Relaxed structures from a DFT study of these cases:
- the reaction In* + F* + CH3SH(g) → In(SCH3)* + HF(g) at a top In atom (originally bonded to 6 F) on InF3(01-12)
- the reaction In(SCH3)* + 2 F* → In vacancy + InF2(SCH3)(g) at a top In atom (originally bonded to 6 F) on InF3(01-12)
- the reaction In* + 3 F* → In vacancy + InF3(g) at a top In atom (originally bonded to 6 F) on InF3(01-12)
- the reaction In* + 3 F* + CH3SH(g) → In vacancy + InF2(SCH3)(g) + HF(g) at a top In atom (originally bonded to 6 F) on InF3(01-12)
- the vacancy left by removing a top In atom (originally bonded to 6 F) and 3 F on InF3(01-12)
- the etch reaction InF3(s) + CH3SH(g) → InF2(SCH3)(g) + HF(g) of bulk InF3 (R-3c)
- a top In atom (originally bonded to 6 F) carrying 1 SCH3 (the surface has 1 F fewer) on InF3(01-12)

They can include metastable forms and reference structures, such as a clean host or a free molecule. Learned potentials proposed many of the starting structures, and made any amorphous part.

A slab (1 C, 71 F, 3 H, 24 In and 1 S atoms), relaxed in r2SCAN+rVV10 with the first 24 atoms held:
100
Lattice="11.4597 0 0 5.7299 10.2496 0 0 0 30" pbc="T T F"
F 4.925 1.24 6.003
F 10.655 1.24 6.003
F 7.801 6.435 6
F 13.531 6.436 6
F 10.554 8.828 6.565
F 16.284 8.828 6.565
F 7.689 9.105 6.56
F 13.419 9.105 6.56
F 5.389 3.709 6.727
F 11.118 3.709 6.727
F 2.524 3.971 6.723
F 8.254 3.971 6.723
In 0.406 0.037 7.272
In 6.136 0.037 7.272
F 1.966 1.437 7.312
F 7.696 1.437 7.312
In 3.796 2.465 7.317
In 9.526 2.465 7.317
In 6.662 5.218 7.319
In 12.392 5.218 7.319
F 4.825 6.239 7.313
F 10.555 6.239 7.314
In 9 7.645 7.278
In 14.73 7.645 7.277
F 4.725 0.993 8.483
F 10.467 1.003 8.485
F 7.563 6.711 8.466
F 13.284 6.722 8.461
F 9.622 8.36 9.136
F 15.355 8.375 9.124
F 6.768 9.595 9.137
F 12.497 9.578 9.12
F 3.716 3.347 9.192
F 9.448 3.338 9.201
F 6.617 4.294 9.179
F 12.346 4.305 9.188
F 5.837 6.772 10.508
F 11.574 6.765 10.537
F 2.997 0.874 10.613
F 8.743 0.87 10.609
F 8.791 5.924 10.635
F 14.518 5.908 10.608
F 5.967 1.768 10.69
F 11.686 1.756 10.746
In 4.098 2.562 11.088
In 9.82 2.565 11.11
In 6.938 5.111 11.075
In 12.674 5.101 11.097
In 15.515 7.649 11.086
In 9.802 7.658 11.11
In 6.943 10.229 11.129
In 12.671 10.238 11.094
F 7.953 8.476 11.547
F 13.655 8.46 11.482
F 5.095 4.304 11.569
F 10.825 4.306 11.585
F 16.6 9.338 11.581
F 10.864 9.371 11.577
F 2.321 3.449 11.675
F 8.048 3.466 11.671
F 4.271 1.804 13.027
F 7.21 5.906 12.987
F 12.998 5.893 13.009
F 4.407 6.854 12.992
F 10.167 6.928 13.036
F 1.358 0.581 13.133
F 7.128 0.65 13.064
F 9.954 1.841 13.075
F 6.345 3.443 13.699
F 12.053 3.456 13.73
F 14.896 9.211 13.711
F 9.204 9.28 13.863
F 3.399 4.038 14.763
In 7.197 4.965 14.833
F 12.03 8.682 14.814
In 4.877 2.545 14.867
In 10.59 2.566 14.919
F 9.056 3.979 14.891
In 12.973 4.952 14.862
In 4.317 7.709 14.878
F 6.136 8.73 14.935
In 13.48 10.169 14.907
In 10.137 7.737 14.954
In 7.688 10.169 15.015
F 8.456 6.481 15.399
F 5.616 6.211 15.493
F 11.363 6.154 15.468
F 14.206 6.476 15.521
F 6.114 1.024 15.604
F 8.996 1.414 15.636
F 3.238 1.52 15.58
F 11.81 1.071 15.676
F 6.086 3.732 16.163
F 11.853 3.728 16.197
F 14.686 8.97 16.195
S 9.067 9.069 16.874
H 7.172 7.56 17.127
C 7.96 7.93 17.774
H 8.549 7.1 18.154
H 7.545 8.497 18.604

A slab (1 C, 71 F, 3 H, 24 In and 1 S atoms), relaxed in r2SCAN+rVV10 with the first 24 atoms held:
100
Lattice="11.4597 0 0 5.7299 10.2496 0 0 0 30" pbc="T T F"
F 4.925 1.24 6.003
F 10.655 1.24 6.003
F 7.801 6.435 6
F 13.531 6.436 6
F 10.554 8.828 6.565
F 16.284 8.828 6.565
F 7.689 9.105 6.56
F 13.419 9.105 6.56
F 5.389 3.709 6.727
F 11.118 3.709 6.727
F 2.524 3.971 6.723
F 8.254 3.971 6.723
In 0.406 0.037 7.272
In 6.136 0.037 7.272
F 1.966 1.437 7.312
F 7.696 1.437 7.312
In 3.796 2.465 7.317
In 9.526 2.465 7.317
In 6.662 5.218 7.319
In 12.392 5.218 7.319
F 4.825 6.239 7.313
F 10.555 6.239 7.314
In 9 7.645 7.278
In 14.73 7.645 7.277
F 4.724 0.993 8.483
F 10.469 1.004 8.486
F 7.563 6.71 8.466
F 13.284 6.722 8.461
F 9.623 8.359 9.136
F 15.354 8.375 9.124
F 6.768 9.595 9.137
F 12.497 9.578 9.12
F 3.716 3.348 9.192
F 9.449 3.338 9.201
F 6.617 4.293 9.178
F 12.346 4.305 9.188
F 5.837 6.773 10.507
F 11.576 6.766 10.538
F 2.997 0.875 10.613
F 8.744 0.87 10.61
F 8.793 5.924 10.633
F 14.518 5.909 10.607
F 5.968 1.769 10.687
F 11.686 1.755 10.749
In 4.099 2.563 11.087
In 9.821 2.566 11.111
In 6.939 5.112 11.071
In 12.676 5.101 11.098
In 15.515 7.65 11.086
In 9.804 7.657 11.111
In 6.944 10.229 11.129
In 12.672 10.239 11.094
F 7.955 8.476 11.548
F 13.656 8.462 11.484
F 5.095 4.306 11.566
F 10.826 4.306 11.586
F 16.6 9.339 11.58
F 10.865 9.372 11.578
F 2.323 3.449 11.676
F 8.048 3.467 11.669
F 4.275 1.804 13.024
F 7.211 5.908 12.983
F 12.997 5.892 13.011
F 4.405 6.857 12.993
F 10.169 6.93 13.038
F 1.355 0.572 13.136
F 7.13 0.651 13.064
F 9.951 1.847 13.08
F 6.346 3.445 13.696
F 12.052 3.455 13.733
F 14.902 9.215 13.715
F 9.207 9.28 13.87
F 3.402 4.043 14.761
In 7.194 4.969 14.829
F 12.037 8.677 14.808
In 4.877 2.547 14.865
In 10.589 2.568 14.924
F 9.056 3.988 14.903
In 12.974 4.951 14.863
In 4.316 7.708 14.882
In 13.481 10.171 14.907
In 10.143 7.738 14.957
F 6.133 8.73 14.957
In 7.686 10.164 15.019
F 8.443 6.501 15.388
F 5.603 6.198 15.482
F 11.358 6.15 15.47
F 14.2 6.48 15.524
F 6.11 1.021 15.6
F 8.994 1.417 15.64
F 3.228 1.528 15.566
F 11.809 1.071 15.679
F 6.092 3.729 16.161
F 11.855 3.727 16.2
F 14.685 8.972 16.199
S 9.104 9.101 16.877
H 8.123 6.975 17.542
H 7.027 8.338 17.838
C 8.057 7.998 17.891
H 8.419 8.079 18.913

A slab (1 C, 71 F, 3 H, 24 In and 1 S atoms), relaxed in r2SCAN+rVV10 with the first 24 atoms held:
100
Lattice="11.4597 0 0 5.7299 10.2496 0 0 0 30" pbc="T T F"
F 4.925 1.24 6.003
F 10.655 1.24 6.003
F 7.801 6.435 6
F 13.531 6.436 6
F 10.554 8.828 6.565
F 16.284 8.828 6.565
F 7.689 9.105 6.56
F 13.419 9.105 6.56
F 5.389 3.709 6.727
F 11.118 3.709 6.727
F 2.524 3.971 6.723
F 8.254 3.971 6.723
In 0.406 0.037 7.272
In 6.136 0.037 7.272
F 1.966 1.437 7.312
F 7.696 1.437 7.312
In 3.796 2.465 7.317
In 9.526 2.465 7.317
In 6.662 5.218 7.319
In 12.392 5.218 7.319
F 4.825 6.239 7.313
F 10.555 6.239 7.314
In 9 7.645 7.278
In 14.73 7.645 7.277
F 4.723 0.989 8.482
F 10.452 0.987 8.479
F 7.558 6.721 8.463
F 13.288 6.718 8.463
F 9.631 8.376 9.121
F 15.364 8.376 9.119
F 6.772 9.61 9.141
F 12.504 9.575 9.115
F 3.712 3.332 9.202
F 9.454 3.31 9.219
F 6.62 4.303 9.186
F 12.349 4.291 9.18
F 11.561 6.744 10.499
F 5.84 6.755 10.515
F 3.011 0.859 10.646
F 8.794 5.896 10.609
F 14.524 5.895 10.595
F 8.755 0.854 10.652
F 11.683 1.746 10.742
F 5.956 1.752 10.695
In 4.094 2.56 11.105
In 9.827 2.557 11.146
In 6.945 5.103 11.097
In 12.677 5.099 11.081
In 9.791 7.64 11.076
In 15.517 7.642 11.074
In 6.943 10.227 11.142
In 12.67 10.225 11.088
F 7.933 8.446 11.49
F 13.645 8.436 11.452
F 5.103 4.295 11.586
F 10.844 4.292 11.608
F 10.873 9.333 11.576
F 16.603 9.327 11.591
F 8.046 3.449 11.685
F 2.319 3.452 11.689
F 7.27 5.899 13.007
F 12.984 5.895 12.994
F 4.39 6.82 12.966
F 10.161 6.863 12.981
F 1.381 0.642 13.131
F 7.089 0.641 13.055
F 4.27 1.85 13.065
F 9.995 1.863 13.126
F 6.364 3.486 13.737
F 9.151 9.211 13.729
F 14.857 9.197 13.673
F 12.069 3.441 13.804
F 6.197 8.691 14.62
In 4.364 7.728 14.828
F 11.954 8.721 14.821
In 4.914 2.564 14.907
F 3.353 3.978 14.924
F 9.128 4.035 14.928
In 7.247 4.994 14.879
In 12.968 4.999 14.861
In 10.107 7.73 14.863
In 13.457 10.159 14.891
In 10.606 2.55 15.012
In 7.765 10.123 14.973
F 5.627 6.221 15.472
F 11.367 6.235 15.468
F 8.473 6.538 15.469
F 14.223 6.521 15.462
F 6.133 1.037 15.628
F 3.37 1.391 15.626
F 8.859 1.483 15.582
F 14.738 8.997 16.15
F 6.128 3.756 16.199
F 11.859 3.863 16.247
F 9.07 8.952 16.226
S 11.723 0.771 16.473
H 2.003 2.232 17.359
C 1.194 1.647 17.778
H 11.958 2.289 18.309
H 1.58 0.873 18.439

A molecule (1 C, 2 F, 3 H, 1 In and 1 S atoms), relaxed in r2SCAN+rVV10:
8
pbc="F F F"
In 0.908 -0.364 -1.435
F 1.863 -1.132 -2.93
F 0.838 1.576 -1.587
S -0.112 -1.378 0.414
C -0.769 0.118 1.245
H -1.26 -0.25 2.144
H 0.029 0.799 1.527
H -1.497 0.63 0.623
